[rev-vdW-DF2] α-cristobalite SiO2(101) surface with 4.9 single silanol groups per nm², band of the Si-O stretch of OH bonded to In and Si (one mode per cell) at the reacting site after the step O-H* + InMe3 → O-InMe2* + CH4, cell covering 1.6 square nanometres (remark: not checked against measurements; the product may have lower forms): surface-normal component of the infrared intensity per cell = 56 km/mol